## GaRuO₃ in R3̄, no. 148
PBEsol results
formation energy: -1.31 eV/atom

## PbAgNaSe₂ in P2/c, no. 13
BEEF-vdW results
remark: doubtful: it includes the strain energy of another functional's geometry
formation energy: -0.56 eV/atom

## Sn₃ZrTeS₇ in Pm, no. 6
MS-PBEl results
remark: doubtful: it includes the strain energy of another functional's geometry
formation energy: -0.57 eV/atom

## Mg₅SSeTe₃ in R3m, no. 160
SCAN+rVV10 results
remark: doubtful: it includes the strain energy of another functional's geometry
formation energy: -1.16 eV/atom

## GaNaAsH in P6₃mc, no. 186
PBEsol results
formation energy: -0.34 eV/atom

## Co₃NbGe₂ in P6₃/mmc, no. 194
AM05 results
formation energy: -0.41 eV/atom

## BiY in Pm3̄m, no. 221
r2SCAN results
formation energy: -0.75 eV/atom
measured: BiY (NaCl type, Fm-3m): formation enthalpy = -44 kcal/mol

## Pb₂Al₄CoGd₂ in I4/mmm, no. 139
MACE-MPA-0 (machine-learned potential) results
formation energy: -0.42 eV/atom